Compound  Space group  Case  Theory  Remark  top zone-centre optical mode [cm-1]
YAgSe₂  P2/m, #10  using the YAgS₂ cell parameters  GGA-PBEsol  without LO-TO splitting  259
K₃In₂Br₅  I4/mmm, #139  -  PET-OMat-S (machine-learned potential)  without LO-TO splitting  127
ordered GaP₀.₂₅As₀.₇₅  Pmm2, #25  -  GGA-PBEsol  without LO-TO splitting  349
Zr₂PdAu₃  P4mm, #99  -  MACE-MPA-0 (machine-learned potential)  without LO-TO splitting  185
GaAl₂P₂Sb  I4̄m2, #119  +3% isotropic strain within the (001) plane  GGA-PBEsol  without LO-TO splitting  391
CuZn₂GaTe₄  I4̄2m, #121  -1.6% isotropic strain within the (100) plane  HSE  without LO-TO splitting  208
LaPt₂CuSi₂  P3̄m1, #164  -  MACE-MPA-0 (machine-learned potential)  without LO-TO splitting  282
CsTlIn₂I₄  P2/m, #10  under uniaxial strain of -0.5% in the [010] direction  r²SCAN  without LO-TO splitting  77
NaVCl₃  P6₃/mmc, #194  -  GGA-PBEsol  not the ground state; doubtful: it relaxed to a cell whose proportions differ from the given one's by over 8%; without LO-TO splitting  350
WMn2Pt  P4/mmm  -  PET-OMat-S (machine-learned potential)  without LO-TO splitting  240
Ti5MoCo4  P4/mmm  +1.5% biaxial strain in the (110) plane  EAM (force field)  without LO-TO splitting  272
ZrTiSb₂O  C2/m, #12  -  GGA-PBEsol  without LO-TO splitting  671